amorphous Al2O3 capped with amorphous HfO2, Hf atom (bonded to 5 O at 1.97 to 2.11 Å; 6.0 Å from the defect's centre; 0.8 Å into the amorphous HfO2 from the interface) at interstitial H (charge +1; 1.9 Å into the amorphous Al2O3 from the interface) in a stack; PBEsol ΔSCF on HSE06 geometries (remark: atoms' shifts narrowly missed their lab check; one small model of the interface; the frozen core made Hf's shifts 21% too large in test molecules); ΔBE (Hf 4f, same atom, with defect minus without): 0.12 eV; Hf 4f core-level shift in the initial-state approximation, with respect to the same atom in the absence of the defect: 0.13 eV; final-state relaxation contribution to the Hf 4f BE shift vs. the same atom with no defect: -0.01 eV
HfZrO4 (HZO) [Pc], H interstitial complexed with a substitutional Y impurity at the Hf site, polar orthorhombic phase, Hf and Zr in alternate (001) planes, charge -2, atom: Hf with 7 O at 2.08 to 2.37 Å and 1 H at 2.09 Å, 2.1 Å from the defect; r2SCAN ΔSCF (remark: such values missed their lab check, which had only other elements; the frozen core may make Hf's shifts 10 to 20% too large); Hf 4f core-electron binding energy shift (ΔCEBE) relative to the pristine lattice: -0.31 eV; Hf 4f BE shift due to initial-state effects, relative to the perfect lattice: -0.18 eV; final-state relaxation contribution to the Hf 4f BE shift from the perfect-lattice value: -0.13 eV